At the r²SCAN level, LiCaGdSe3 (C2/m) shows a nearest-neighbour bond length d(Li–Se) of 2.54 Å, a nearest-neighbour bond length d(Gd–Se) of 2.84 Å and a nearest-neighbour bond length d(Ca–Se) of 3.01 Å.

According to r²SCAN, LaCoC (P21/c) has a C11 of 137 GPa, a C12 of 100 GPa, a C13 of 105 GPa, a C22 of 202 GPa, a C23 of 103 GPa and a C33 of 225 GPa.